With r²SCAN, we obtain for MgZrIrAl (space group F$\bar{4}$3m) a highest polar longitudinal frequency of 339 cm-1. Calculations on K$_2$PdC$_2$ (space group P$\bar{3}$m1) with r²SCAN yield a highest polar longitudinal frequency of 515 cm-1. With r²SCAN, we obtain for spinel MgRh$_2$O$_4$ a highest polar longitudinal frequency of 645 cm-1. Calculations on MgPd$_2$F$_8$ (space group C2/m) with r2SCAN and HSE06 yield a highest polar longitudinal frequency of 667 cm-1. With r2SCAN and r2SCAN+rVV10, we obtain for PdSnS$_3$ (space group C2/m) a highest polar longitudinal frequency of 386 cm-1. Calculations on Cr1 F6 Ti1 (space group P-1, no. 2) with r2SCAN+U and HSE06 yield a highest polar longitudinal frequency of 711 cm-1. With r²SCAN, we obtain for YZnF$_5$ (space group C2/c) a highest polar longitudinal frequency of 621 cm-1. With r2SCAN+rVV10 and HSE06, we obtain for C$_{12}$H$_{10}$MnN$_2$O$_6$ (space group C2/c) a highest polar longitudinal frequency of 3479 cm-1. Calculations on Rb$_2$Co(H$_2$P$_2$O$_7$)$_2$·2H$_2$O (space group P$\bar{1}$) with r2SCAN+U and HSE06 yield a highest polar longitudinal frequency of 3480 cm-1. Calculations on κ-AlF$_3$ with r²SCAN yield a highest polar longitudinal frequency of 811 cm-1. Calculations on Ba2FeNbO6 (space group Fm-3m) with r2SCAN+U and HSE06 yield a highest polar longitudinal frequency of 692 cm-1. With r²SCAN, we obtain for Ca(HSeO$_3$)$_2$·H$_2$O (space group P$\bar{1}$) a highest polar longitudinal frequency of 3493 cm-1.